Calculations on CuSbN2 (I-42d) with PBEsol+D3 yield a mean atomic volume of 13.3 A^3/atom.
With r2SCAN, we obtain for Pt2In3 (P-3m1, trigonal) (-1.5% axial strain in the [0001] direction) a lattice constant a of 4.595 Å, a c-axis lattice parameter of 5.501 Å, a volumetric mass density of 12.12 g/cm3, a ⟨dNN⟩ of 2.716 Å, a shortest Pt nearest-neighbour distance of 2.695 Å and a longest Pt–neighbour distance in the first coordination sphere of 3.190 Å. When unstrained Pt2In3 (D5_13, P-3m1) is measured, a = 4.53, c = 5.51 Å.